First-principles data

Compound  Space group  Functional  Resistivity ρ at 300 K [μΩ cm]
Mo2IrRh  #123  r2SCAN  7.3
Mg2Sc2Au2AgZn  #115  PBEsol  19.6
CaZrPt2  P4/mmm  PBEsol  18.8
SrCu2GeSi  #107  PBEsol  10.0